crystal & symmetry & theory & lightness (L*) & a* coordinate in CIELAB color space & b* value & C* \\
\hline
TaW & C2/m, no. 12 & DFT (r2SCAN) & 78 & 1 & 2 & 3 \\